First-principles data

formula, space group, case, functional, remark, result
NbSi2, P6222, 0.2 at.% excess Si, r2SCAN + dilute-defect thermodynamics, this method missed its lab check on diffusion in compounds, "effective activation energy at 300 °C of diffusion by the Si vacancy, formation plus migration (along c) 4.36 eV; effective activation energy at 300 °C of diffusion by the Nb antisite-vacancy pair, formation plus migration (along c) 10.46 eV; effective activation energy at 300 °C of diffusion by the Nb interstitial, formation plus migration (along c) 9.11 eV; effective activation energy at 300 °C of diffusion by the Si interstitial, formation plus migration (along c) 2.64 eV"
amorphous In-Ga-Zn-O (In:Ga:Zn = 1:1:2), -, "O atom (of a hydroxyl; neighbours Ga at 1.97 Å (which has 5 O), Zn at 2.10 Å (4 O), Zn at 2.21 Å (4 O); H at 0.971 Å; 0.97 Å from the defect) at interstitial H (charge +1; as a hydroxyl; nearest metals Ga at 2.3 Å, Zn at 2.4 Å, Zn at 2.5 Å, Zn at 2.6 Å and In at 3.1 Å)", DFT-r2SCAN, such values missed their lab check; a learned potential made the glass, quadrupole coupling C_Q of ¹⁷O -5.54 MHz; field-gradient asymmetry η 0.42
"SiH2(NHtBu)2 adsorbed on TiN(111), with a full layer of NH in the places of the next N", -, 0.68 intact molecules per nm², r2SCAN+rVV10, an idealized termination, shortest nonbonded distance from adsorbate H to surface H 2.03 Å
"boron-doped Hf0.5Zr0.5O2, monoclinic P21/c polymorph, 12.5% cation-site substitution, 3.12% of O sites vacant as compensation", -, "relaxed lattice parameters and positions (zero stress), one Hf14Zr14B4O62 SQS, no configurational averaging", r2SCAN+rVV10, not checked against measurements, shortest edge of the pseudocubic cell 5.127 Å; middle edge of the pseudocubic cell 5.150 Å; longest edge of the pseudocubic cell 5.283 Å